DFT results

| Compound | Space group | Case | Functional | Result |
|---|---|---|---|---|
| Sc2MoO6 | #136 | temperature: 300, carriers: electrons, doping: 19 | r2SCAN | AMSET electron mobility along the second-best axis at room temperature 5 cm²/Vs; polar optical phonon (POP) fraction of intrinsic electron scattering at room temperature 98 %; inverse electron lifetime due to polar phonons in the impurity-free crystal at room temperature 64.0 per ps; μ_e (n = 10¹⁹ cm⁻³, 300 K, AMSET) 11 cm²/Vs; AMSET n-type conductivity at room temperature for n = 10¹⁹ cm⁻³ 17 S/cm; AMSET power factor at room temperature and optimal electron doping along the most favourable axis 28.1 μW/(cm K²) |
| 1T-hafnium(IV) selenide | - | temperature: 300, carriers: electrons, doping: 19 | r2SCAN | AMSET electron mobility along the second-best axis at room temperature 40 cm²/Vs; polar optical phonon (POP) fraction of intrinsic electron scattering at room temperature 97 %; inverse electron lifetime due to polar phonons in the impurity-free crystal at room temperature 110.0 per ps; μ_e (n = 10¹⁹ cm⁻³, 300 K, AMSET) 47 cm²/Vs; AMSET n-type conductivity at room temperature for n = 10¹⁹ cm⁻³ 75 S/cm; AMSET power factor at room temperature and optimal electron doping along the most favourable axis 60.8 μW/(cm K²) |
| Zn26SnO27 | #216 | temperature: 300, carriers: electrons, doping: 19 | r2SCAN | AMSET electron mobility along the second-best axis at room temperature 11 cm²/Vs; polar optical phonon (POP) fraction of intrinsic electron scattering at room temperature 79 %; inverse electron lifetime due to polar phonons in the impurity-free crystal at room temperature 70.5 per ps; μ_e (n = 10¹⁹ cm⁻³, 300 K, AMSET) 10 cm²/Vs; AMSET n-type conductivity at room temperature for n = 10¹⁹ cm⁻³ 16 S/cm; AMSET power factor at room temperature and optimal electron doping along the most favourable axis 29.6 μW/(cm K²) |
| ZnSnSbP | #9 | temperature: 300, carriers: electrons, doping: 19 | r2SCAN | AMSET electron mobility along the second-best axis at room temperature 6978 cm²/Vs; polar optical phonon (POP) fraction of intrinsic electron scattering at room temperature 92 %; inverse electron lifetime due to polar phonons in the impurity-free crystal at room temperature 3.0 per ps; μ_e (n = 10¹⁹ cm⁻³, 300 K, AMSET) 1714 cm²/Vs; AMSET n-type conductivity at room temperature for n = 10¹⁹ cm⁻³ 2747 S/cm; CBM deformation potential E_def 6.6 eV |
| Pb2Ti3O8 | #12 | temperature: 300, carriers: electrons, doping: 19 | r2SCAN | AMSET electron mobility along the second-best axis at room temperature 14 cm²/Vs; polar optical phonon (POP) fraction of intrinsic electron scattering at room temperature 99 %; inverse electron lifetime due to polar phonons in the impurity-free crystal at room temperature 90.5 per ps; μ_e (n = 10¹⁹ cm⁻³, 300 K, AMSET) 16 cm²/Vs; AMSET n-type conductivity at room temperature for n = 10¹⁹ cm⁻³ 25 S/cm; AMSET power factor at room temperature and optimal electron doping along the most favourable axis 7.8 μW/(cm K²) |
| PtGeSe | #29 | temperature: 300, carriers: electrons, doping: 19 | r2SCAN | AMSET electron mobility along the second-best axis at room temperature 913 cm²/Vs; polar optical phonon (POP) fraction of intrinsic electron scattering at room temperature 92 %; inverse electron lifetime due to polar phonons in the impurity-free crystal at room temperature 9.3 per ps; μ_e (n = 10¹⁹ cm⁻³, 300 K, AMSET) 681 cm²/Vs; AMSET n-type conductivity at room temperature for n = 10¹⁹ cm⁻³ 1091 S/cm; AMSET power factor at room temperature and optimal electron doping along the most favourable axis 47.4 μW/(cm K²) |
| CuIn3Se5 | #1 | temperature: 300, carriers: electrons, doping: 19 | r2SCAN | AMSET electron mobility along the second-best axis at room temperature 642 cm²/Vs; polar optical phonon (POP) fraction of intrinsic electron scattering at room temperature 97 %; inverse electron lifetime due to polar phonons in the impurity-free crystal at room temperature 23.5 per ps; μ_e (n = 10¹⁹ cm⁻³, 300 K, AMSET) 545 cm²/Vs; AMSET n-type conductivity at room temperature for n = 10¹⁹ cm⁻³ 873 S/cm; AMSET power factor at room temperature and optimal electron doping along the most favourable axis 7.3 μW/(cm K²) |
| ZnAlAsSe | #160 | temperature: 300, carriers: electrons, doping: 19 | r2SCAN | AMSET electron mobility along the second-best axis at room temperature 612 cm²/Vs; polar optical phonon (POP) fraction of intrinsic electron scattering at room temperature 97 %; inverse electron lifetime due to polar phonons in the impurity-free crystal at room temperature 17.9 per ps; μ_e (n = 10¹⁹ cm⁻³, 300 K, AMSET) 415 cm²/Vs; AMSET n-type conductivity at room temperature for n = 10¹⁹ cm⁻³ 665 S/cm; AMSET power factor at room temperature and optimal electron doping along the most favourable axis 7.9 μW/(cm K²) |